Computed values

crystal & space group & case & method & remark & result \\
\hline
m-ZrO2 & - & fluorine in an interstitial position (F(i)) & PBE0 & the host may rearrange around F_i(0); F_i can rearrange into a lower defect & trap level Et − Ev (0/-) 1.68 eV \\
stillwellite-type BaBPO5 & - & oxygen vacancy (V(O)), site 3b at 0.96 0 1/6 & DD-RSH-CAM & further charges may be stable & trap level Et − Ev (2+/0) 5.53 eV; trap depth Ec − Et (2+/0) 4.45 eV \\
Mg2OSe & Pmmn & interstitial Se & HSE06 & further charges may be stable & trap level Et − Ev (2+/0) 0.26 eV; trap depth Ec − Et (2+/0) 3.31 eV; trap level Et − Ev (0/2-) 2.73 eV; trap depth Ec − Et (0/2-) 0.84 eV \\
ordered Cd0.5Zn0.5Se & #122 & selenium-on-zinc antisite (Se(Zn)) & DD-RSH-CAM & further charges may be stable & trap level Et − Ev (2+/+) 0.47 eV; trap depth Ec − Et (2+/+) 1.98 eV; trap level Et − Ev (+/0) 0.81 eV; trap depth Ec − Et (+/0) 1.64 eV; trap level Et − Ev (0/2-) 2.16 eV; trap depth Ec − Et (0/2-) 0.30 eV \\